Simulation summary

Within DFT (r2SCAN), cadmium hydroxide chloride (Cd(OH)Cl) (P63mc, no. 186) is found to have a r2SCAN-calculated ε_inf of 3.40.